First-principles data

Ca1 F6 Hg2 [No. 162] by r²SCAN -> magnetic moment 0.00 μB per atom
Ni3 Rh5 [No. 187] by r²SCAN -> formation energy 0.06 eV per atom
CoHf2Se6 [P-3m1] by r²SCAN+rVV10 (remark: the magnetic order is undecided) -> largest atomic moment 0.18 μB, magnetisation 0.00 T, size of the spin polarisation at Fermi level 0.00 %, lead of parallel spins over the best other order 0.0 meV per magnetic atom
Bi7 Rh7 V6 [No. 146] by LDA (remark: the magnetic order is undecided) -> largest atomic moment 0.43 μB, magnetisation 0.06 T, size of the spin polarisation at Fermi level 85 %, lead of parallel spins over the best other order 4 meV per magnetic atom
Be1 P2 [No. 122] by r²SCAN+rVV10 -> formation energy -0.26 eV per atom
P1 S1 Sc1 Zn1 [No. 156] by r²SCAN+rVV10 -> shear modulus 46 GPa, Young's modulus 117 GPa
Re1 W1 [No. 227] by r²SCAN -> magnetic moment 0.00 μB per atom
Ba2TiSiP4 [C2/c] by r²SCAN -> volume 26.2 Å³ per atom
In1 Mg4 P1 Se4 [No. 156] by r²SCAN+rVV10 -> density 4.33 g/cm³, energy above competing phases 78 meV/atom, cohesive energy 3.60 eV/atom
Co2 Pt3 [No. 213], double counting: fixed, bands: pbesol, kelvin: 600 by PBEsol+DMFT at 600 K with a fixed double counting, paramagnetic -> paramagnet's gap by DMFT 0.0 eV, mass enhancement by DMFT 2.75, electronic heat capacity coefficient γ by DMFT, per formula unit 97.8 mJ/(mol K²), paramagnet's largest lasting local moment along one axis by DMFT 1.41 μB, largest instantaneous local moment along one axis by DMFT 1.83 μB
Fe1 Pd1 [No. 141] by r²SCAN -> volume 13.8 Å³ per atom
Al1 Bi1 K1 [No. 129] by r²SCAN -> magnetic moment 0.00 μB per atom